First-principles data

We ran rVV10 on NdHI2 [R3m] (on the lattice of LaHI2) and found that its mean distance to the nearest neighbour is 2.858 Å and its mean distance from the Nd site to its 3 nearest neighbours is 2.453 Å. When ordered Hf1.5Ti0.5O [C2/m, No. 12] (at the lattice parameters of Hf3ZrO2) is calculated with DFT-r2SCAN, the mean distance to the nearest neighbour is 2.250 Å and the mean distance from the Ti site to its 3 nearest neighbours is 2.248 Å. When MnNiSeS [Pmm2, No. 25] (+2% [010] uniaxial strain, lateral dimensions fixed) is calculated with r²SCAN+rVV10, the mean distance to the nearest neighbour is 2.209 Å, the shortest distance from Ni to its first shell of neighbours is 2.188 Å and the longest distance from Ni to its first shell of neighbours is 2.578 Å. When Nb2Co4Si3 [P-3m1, No. 164] (at the lattice parameters of Nb2Co4Al3) is calculated with DFT-PBEsol, the mean distance to the nearest neighbour is 2.494 Å and the mean distance from the Si site to its 14 nearest neighbours is 2.764 Å. When LuNiGa5 [P4/mmm] (+4.5% biaxial strain in the (001) plane, other dimensions held) is calculated with DFT-r2SCAN, the mean distance to the nearest neighbour is 2.666 Å, the shortest distance from Ni to its first shell of neighbours is 2.542 Å and the longest distance from Ni to its first shell of neighbours is 2.542 Å. We ran DFT-r2SCAN on wurtzite cadmium telluride (+1.6% biaxial strain in (10-10), no Poisson relaxation) and found that its mean distance to the nearest neighbour is 2.864 Å, its shortest distance from Cd to its first shell of neighbours is 2.864 Å and its longest distance from Cd to its first shell of neighbours is 2.880 Å. We ran r²SCAN+D3(BJ) on Al2P4N3As3 [Amm2, No. 38] (at the lattice parameters of Al2B4N3As3) and found that its mean distance to the nearest neighbour is 1.829 Å. When SrCo2O3 [Cmmm] (+3.38% shear strain between [001] and [010]) is calculated with DFT-r2SCAN, the mean distance to the nearest neighbour is 1.982 Å, the shortest distance from Sr to its first shell of neighbours is 2.626 Å and the longest distance from Sr to its first shell of neighbours is 2.691 Å. When Ga2As2Se3Te3 [P2/m, No. 10] (+1% [010] uniaxial strain, lateral dimensions fixed) is calculated with DFT-r2SCAN, the mean distance to the nearest neighbour is 2.671 Å, the shortest distance from Te to its first shell of neighbours is 2.714 Å and the longest distance from Te to its first shell of neighbours is 2.919 Å. When Pt3AuCd4 [P4/mmm, No. 123] (at the lattice parameters of Pt3AuZn4) is calculated with DFT-r2SCAN, the mean distance to the nearest neighbour is 2.685 Å and the mean distance from the Cd site to its 12 nearest neighbours is 2.752 Å. We ran DFT-r2SCAN on La2InO2 [I4/mmm] (+1.6% biaxial strain in the (001) plane, other dimensions held) and found that its mean distance to the nearest neighbour is 2.676 Å, its shortest distance from In to its first shell of neighbours is 3.861 Å and its longest distance from In to its first shell of neighbours is 4.273 Å. When Pt7Co [I4/mmm, No. 139] (at the lattice parameters of Rh7Co) is calculated with DFT-PBEsol, the mean distance to the nearest neighbour is 2.651 Å and the mean distance from the Pt site to its 12 nearest neighbours is 2.652 Å. We ran r²SCAN+D3(BJ) on C28H14Cl2N4 [P-1, No. 2] (+2.25% biaxial strain in (001), no Poisson relaxation) and found that its mean distance to the nearest neighbour is 1.201 Å, its shortest distance from N to its first shell of neighbours is 1.170 Å and its longest distance from N to its first shell of neighbours is 1.322 Å. We ran DFT-PBEsol on O3-type sodium cobalt oxide (+1% [1-100] uniaxial strain, lateral dimensions fixed) and found that its mean distance to the nearest neighbour is 2.026 Å, its shortest distance from Co to its first shell of neighbours is 1.928 Å and its longest distance from Co to its first shell of neighbours is 1.936 Å. When Sc4CoAg2Ga [R-3m, No. 166] (at the lattice parameters of Sc4CoCu2Ga) is calculated with DFT-r2SCAN, the mean distance to the nearest neighbour is 2.719 Å and the mean distance from the Ag site to its 14 nearest neighbours is 2.987 Å. We ran DFT-r2SCAN on Mg2Au5P2 [P4/mmm, No. 123] (remark: doubtful) and found that its mean distance to the nearest neighbour is 2.583 Å, its lattice constant a is 4.313 Å, its lattice constant c is 8.601 Å and its mean distance from the Au site to its first shell of neighbours is 2.816 Å.